HSE06@PBE run on Rb4Si2GeCS2 (Cm), +2.4% uniaxial strain parallel to [100] finished: calculated band-gap energy = 1.60 eV
PBE run on CSi3 (P3) finished: conduction-band effective mass = 0.46 mₑ
PBE run on PbSi4Ge5 (R3m) finished: formation enthalpy = 0.13 eV atom⁻¹
PBEsol run on AgBiF4 (Cmmm) finished: formation enthalpy = -1.81 eV atom⁻¹